## interstitial oxygen close to the interface of SiO2 with the (11-20) face of 4H-SiC, 1.1 Å into the 4H-SiC from interface 2, bonded to 2 Si at charge 0, bonded to 2 Si at charge -2
HSE06 results
remark: one site in one model; its rebonding leaves an atom further out short of a bond; the defect moves or rebonds away from this site; its depth differs with its charge; this method missed its lab check; includes rebonding
vertical -1 → 0 trap level referenced to the VBM of 4H-SiC: 0.28 eV
lattice relaxation energy following the vertical -1 → 0 transition: 1.45 eV
configuration coordinate displacement ΔQ for the 0/-1 transition: 12.6 amu^½ Å